PET-OMat-S (machine-learned potential) gives AlTlPAs (R3m) an arithmetic mean of the Voigt and Reuss shear moduli of 27.57 GPa, an E_VRH of 70.99 GPa, a single-crystal elastic constant C11 of 94.65 GPa, a single-crystal elastic constant C12 of 36.75 GPa, a single-crystal elastic constant C13 of 31.56 GPa and a single-crystal elastic constant C33 of 112.8 GPa.
DFT-PBEsol gives NaBiO2 (R-3m) a harmonic mean of the directional hole effective masses of 2.623 m₀.